Simulation summary

compound	space group	case	functional	remark	result
(0001)-oriented wurtzite-phase ZnO, surface-hydroxylated to 5.6 bridging OH groups/nm²	-	surface Zn atom (bonded to 4 O; 1.3 Å below the adsorbate-free surface's top heavy atom; one of 3 alike) beside intact adsorbed Mo(CO)6, coverage 0.92 per nm²	r²SCAN+rVV10	the slab has an unscreened polarization field; a bond of the surface opens	shortest Zn–O bond 1.96 Å; distance from Zn to its farthest bonded O neighbor 2.02 Å
HfCp(NMe2)3 adsorbed on fluorinated rutile SnO2(110), with 4.7 terminal F and 4.7 bridging F per nm²	-	coverage 0.78 per nm², intact	r²SCAN+rVV10	the gap nearly closes, so it's sensitive to the cell and method; at best metastable, as a reacted form is lower in r2SCAN+rVV10	min. nonbonded d(H···F), H in adsorbate, F in surface 2.26 Å; largest Hf-N bond length change upon adsorption 0.128 Å; largest Hf-C bond length change upon adsorption -0.078 Å; maximum adsorption-induced C–C bond length change 0.011 Å
near-surface N out-diffusion in Pt(111)	-	the most weakly bound atom of an adsorbed layer of 10.6 N atoms/nm² (5 per cell), with the others left on the surface, from its most stable site up to 2.15 Å deep to that on the surface	BEEF-vdW + harmonic transition-state theory on rescaled rev-vdW-DF2 geometries and vibrations	not checked against measurements	log₁₀(k/s⁻¹) at 200 °C -0.5; log₁₀(k/s⁻¹) at 300 °C 1.9; log₁₀(k/s⁻¹) at 400 °C 3.5
MoOCl3* → MoOCl2* + Cl* on Mo(110) precovered with 10.7 Si/nm²	-	1.12 nm² cell	rev-vdW-DF2	this method missed its lab check on clean surfaces' barriers	transition-state energy referenced to the vapour-phase reactant -2.14 eV; coverage-induced shift of the transition-state energy from its clean-surface value, both relative to the gas phase 3.02 eV
Nb2N	P-31m	Au migration by the vacancy mechanism, on Nb's site, paired with a vacancy of Nb, rich limits set by the pure elements or spontaneous vacancies, ignoring other compounds	DFT (r2SCAN)	this method missed its lab check; diffusion in real samples may be far faster	Nb-rich activation energy for diffusion via equilibrium vacancies 5.84 eV; N-rich activation energy for diffusion via equilibrium vacancies 4.26 eV
oxygen vacancy (V_O) close to the interface between amorphous La2O3 and amorphous HfO2	-	1.3 Å into the amorphous HfO2 from interface 1, at a site bonded to 3 Hf + 1 La	DFT (r2SCAN)	one site in one model; a metastable level in HSE06; the glass itself may hold the carrier; not converged with the cell's size; the same calculation in HSE06 missed its lab check	Et − Ev (-1/-2), a-La2O3 3.53 eV
a-In–Ga–Zn–O with cation ratio In:Ga:Zn = 10:1:1	-	Zn atom (bonded to 4 O; 2.83 Å from the defect) at an O vacancy with one H 2.7 Å away (charge -1; as H on metal; the missing O was bonded to 3 In; the metals nearest to the vacant site are Ga at 1.6 Å, In at 2.1 Å, In at 2.1 Å, In at 2.2 Å and In at 3.9 Å)	DFT (r2SCAN)	such values missed their lab check; a learned potential made the glass; it may ionize in a larger cell; metals trap two of the electrons, and in HSE06 such forms are almost never as stable as charge +1	⁶⁷Zn NMR quadrupolar coupling parameter C_Q 22.5 MHz; electric-field-gradient (EFG) asymmetry η 0.20
single chromium atom on the (100) face of tantalum	-	-	r²SCAN+rVV10	functionals disagree on its spin	d_min(adatom–Ta) at the lowest-energy adsorption site 2.73 Å; perpendicular height over the clean surface's highest atom, in the most favorable site 1.60 Å; Bader charge q in the most favorable site -0.21 e; unsigned Hirshfeld spin moment of the adatom in its ground-state adsorption site 3.59 μ_B